{"compound": "fluorinated monoclinic ZrO2(001), with 7.5 bridging F per nm², after adsorbing 5.6 HF per nm²", "system": "removal of one surface atom as ZrF4(g), 1.07 nm² cell", "method": "HSE06//r2SCAN+rVV10", "remark": "not checked against measurements; a rebuilt layer, which a real surface needn't reach; an upper bound", "E_rem, lowest value among the sites found, any ligands sourced from the surface [eV]": 2.71}
{"compound": "the reaction C2H2* → 2 CH* on Si/Ti-terminated Ti5Si3(0001)", "method": "harmonic transition-state theory on RPBE//rev-vdW-DF2", "remark": "the saddle has no imaginary mode on a rigid slab; its magnetic state may differ from rev-vdW-DF2's; the program warned about an electronic state; the barrier may be too low, as DFT didn't follow the whole path", "reactive sticking coefficient at 300 °C (log10)": 0.0}
{"compound": "Ge in place of one Sc atom 2.6 Å below the Sc-terminated ScSi(010) surface", "system": "axes c < a < b", "method": "r2SCAN+rVV10 on rescaled rev-vdW-DF2 geometries", "remark": "the same calculation in rev-vdW-DF2 missed its lab check on pure metals; run without spin, though it may be magnetic; reference state: run without spin, though it may be magnetic", "energy change on moving the impurity to this site from an equivalent site 4.8 Å below the surface [eV]": -0.24}
{"compound": "amorphous In-Ga-Zn oxide (In:Ga:Zn = 4:2:3)", "system": "O atom (bonded to 2 In, 1 Ga and 1 Zn at 1.87 to 2.19 Å), defect-free, quenched sample 5", "method": "r²SCAN", "remark": "such values missed their lab check; a learned potential made the glass", "electric quadrupole coupling constant C_Q of the O-17 nucleus [MHz]": -3.09, "EFG tensor asymmetry": 0.37}
{"compound": "gas-phase dissociative electron attachment e⁻ + Hacnac → acnac⁻ + H", "system": "parent molecule: 4-methylamino-3-penten-2-one, acnac: the neutral radical of the 4-methylamino-3-penten-2-onato ligand", "method": "CCSD(T)//ωB97X-D3(BJ)", "remark": "not checked against measurements", "thermodynamic energy threshold E_thr at 0 K [eV]": 1.70}
{"compound": "gaseous BCl2(acac)⁻", "system": "doublet, anion of: (acetylacetonato)dichloroborane", "method": "ωB97X-D3(BJ)", "center-to-ligand d_min(B–Cl) [Å]": 1.869, "longest B–Cl distance from the central atom to a ligand [Å]": 1.929, "central atom–ligand distance d(B–O) [Å]": 1.448, "bond angle ∠(Cl–B–Cl) [degrees]": 108, "Cl-B-O bond angle (min.) [degrees]": 108, "largest Cl–B–O bond angle [degrees]": 109}
{"compound": "CHCH2CH2C adsorbed on Ir(211)", "method": "rev-vdW-DF2", "smallest bond length between C of the adsorbate and Ir of the surface [Å]": 2.02, "maximum C-C bond length within the adsorbate [Å]": 1.55, "longest carbon-hydrogen bond length in the adsorbate [Å]": 1.11}
{"compound": "amorphous Al2O3 surface bearing 7.2 OH groups per nm²", "system": "tetrakis(dimethylamido)hafnium adsorbed on a full inhibitor layer of butylphosphonic acid (bound by BuPO3H2 + OH* → PC4H10O3* + H2O; 5.4 per nm²), 1.11 nm² surface unit cell, gas-phase pressure of 10 Pa", "method": "transition-state theory on r2SCAN+rVV10", "remark": "not checked against measurements; one patch of a glass that a learned potential made; the reference layer relaxed to a lower form; the slab has a lower form; with estimated vibrations", "common logarithm of the fraction of sites occupied by the intact molecule at equilibrium at 250 °C, disregarding reactions": -9.7}
{"compound": "rock salt tin monophosphide", "system": "r2SCAN-relaxed structure", "method": "HSE06 + Boltzmann transport with a constant relaxation time", "remark": "the same calculation in r2SCAN missed its lab check on Hall coefficients for a constant mean free path", "ordinary low-field Hall coefficient RH at 295 K (negative for electrons) [×10⁻¹⁰ m³/C]": -1.92}
{"compound": "unsaturated bond on a Ge atom bonded to three O atoms, close to the interface of GeO2 on Ge(001)", "system": "3.7 Å into the amorphous GeO2 from interface 2, total charge 0, reaction: Ge• + NH3 → Ge-NH2 + H", "method": "HSE06", "remark": "one path at one site in one model; the bonds that change differ from those named; an end point may not be fully relaxed; not checked against measurements", "saddle-point energy relative to the neutral dangling bond and NH3 at infinite separation [eV]": 1.48}
{"compound": "the aqueous equilibrium [V(OH)(H2O)5]²⁺ ⇌ [V(OH)2(H2O)4]⁺ + H⁺", "method": "ωB97M-V/SMD//B3LYP-D4 with no outer waters and a literature proton hydration energy", "remark": "this method missed its lab check; the method's mean absolute error on like measurements is 4.1 log units", "acid ionization constant (pK_a) at 25 °C": -0.1, "ΔG°_rxn(25 °C) [kJ mol⁻¹]": -0.6}
{"compound": "m-hafnium oxide", "system": "interstitial Co (Co_i), charge +1, spin 1, about Ci symmetry, nucleus: Co with 4 O at 2.00 to 2.04 Å and 2 Hf at 2.48 Å, part of the defect and with the most spin", "method": "r2SCAN on HSE06 geometries", "net spin within the atom's Voronoi cell [electrons]": 1.873}